Calculated properties

crystal & system & functional & remark & change in Gibbs energy on reaction at 25 °C [kJ mol⁻¹] \\
\hline
solution-phase reaction Ti(OH)2(OOH)(NHTi(OH)3) + H3PO4 = Ti(OH)2(OOH)(OP(O)(OH)2) + Ti(OH)3(NH2) (as written, in water) & 1 mol dm⁻³ in pure water, undissociated forms, no explicit solvent & DLPNO-CCSD(T)/CBS//B3LYP-D4 plus ωB97M-V/SMD solvation & checked against only a few measurements & -85.6 \\
solution reaction HCl + Ti(OH)2(OOH)(NHTi(OH)3) → TiCl(OH)2(OOH) + Ti(OH)3(NH2) (solvent: water) & 1 mol dm⁻³ in pure water, undissociated forms, no explicit solvent & PBE0-D3(BJ)/SMD//B3LYP-D4 & checked against only a few measurements & -79.9 \\
solution reaction HF + Si(OH)3(OSiF2(OH)) → SiF3(OH) + Si(OH)4 (solvent: water) & 1 mol dm⁻³ in pure water, undissociated forms, no explicit solvent & ωB97M-V/C-PCM//B3LYP-D4 & checked against only a few measurements & -18.9 \\
the aqueous reaction NH3 + SiH(OSiH3)3 → Si(NH2)(OSiH3)3 + H2 & undissociated molecules at 1 mol/L in pure water, no explicit solvent & r2SCAN-D4/SMD//B3LYP-D4 & checked against only a few measurements & -45.1 \\
the aqueous reaction H2O + Hf(OH)3(OAl(OH)2(H2O)) → Al(OH)3(H2O) + Hf(OH)4 & undissociated molecules at 1 mol/L in pure water, no explicit solvent & LC-ωPBE-D3(BJ)/SMD//B3LYP-D4 & checked against only a few measurements & 14.0 \\
aqueous reaction H3PO4 + Si(OH)3(OSi(OH)2(OSi(OH)3)) → Si(OH)2(OSi(OH)3)(OP(O)(OH)2) + Si(OH)4 & 1 mol dm⁻³ in pure water, undissociated forms, no explicit solvent & LC-ωPBE-D3(BJ)/SMD//B3LYP-D4 & checked against only a few measurements & -1.1 \\
the aqueous reaction HF + Ge(OH)3(OGeF2(OH)) → GeF3(OH) + Ge(OH)4 & undissociated molecules at 1 mol/L in pure water, no explicit solvent & PBE0-D3(BJ)/SMD//B3LYP-D4 & checked against only a few measurements; the continuum hydrates HF too weakly & -10.8 \\
aqueous reaction H3PO4 + H6N2O2Si2 (SMILES O[Si]1(O)N[SiH2]N1) → Si(OH)2(NHSiH2NH2)(OP(O)(OH)2) & 1 mol dm⁻³ in pure water, undissociated forms, no explicit solvent & PBE0-D3(BJ)/SMD//B3LYP-D4 & checked against only a few measurements & -123.4 \\
aqueous process yielding Si(OH)3(OP(O)(OH)2) + SiH3(OH) from H3PO4 + Si(OH)3(OSiH3) & 1 mol dm⁻³ in pure water, undissociated forms, no explicit solvent & r2SCAN-D4/SMD//B3LYP-D4 & checked against only a few measurements & 12.3 \\
formation of H2O and Si(OH)2(GeH3)(OGeH3) from H2O2 and Si(OH)2(GeH3)2 in aqueous solution & 1 mol dm⁻³ in pure water, undissociated forms, no explicit solvent & DLPNO-CCSD(T)/CBS//B3LYP-D4 plus ωB97M-V/SMD solvation & checked against only a few measurements & -476.9 \\
solution reaction H2O2 + Sb(OH)2(OSb(OH)2) → Sb(OH)2(OOH) + Sb(OH)3 (solvent: water) & 1 mol dm⁻³ in pure water, undissociated forms, no explicit solvent & DLPNO-CCSD(T)/CBS//B3LYP-D4 plus ωB97M-V/SMD solvation & checked against only a few measurements & 4.2 \\
the aqueous reaction HOOCCOOH + Al(OH)2(OAl(OH)2(H2O))(H2O) → Al(OH)2(OC(O)(C(O)(OH)))(H2O) + Al(OH)3(H2O) & undissociated molecules at 1 mol/L in pure water, no explicit solvent & PBE0-D3(BJ)/SMD//B3LYP-D4 & checked against only a few measurements & 17.2 \\